First-principles data

ωB97M-V/SMD//B3LYP-D4 with no outer waters predicts that aqueous [Co(C5H7O2)(OH)(H2O)2] (trigonal bipyramidal, quartet, ligand bound by 2 carbonyl O; ligand, in any protonation state: acetylacetonate) has a lowest Wiberg bond order from Co to the ligand's carbonyl O of 0.21, a highest Wiberg bond order from Co to the ligand's carbonyl O of 0.22, a bond order between cobalt and coordinated OH⁻ from Wiberg analysis of 0.37, a WBI_min(Co–OH2) of 0.10 and a highest WBI among the Co–H2O bonds of 0.16.
ωB97M-V/SMD//B3LYP-D4 with no outer waters gives aqueous [Co(C5H7O2)(H2O)4]⁺ (octahedral, quartet, ligand bound by 2 carbonyl O; ligand, in any protonation state: acetylacetonate) a lowest Wiberg bond order from Co to the ligand's carbonyl O of 0.21, a highest Wiberg bond order from Co to the ligand's carbonyl O of 0.22, a WBI_min(Co–OH2) of 0.14 and a highest WBI among the Co–H2O bonds of 0.15.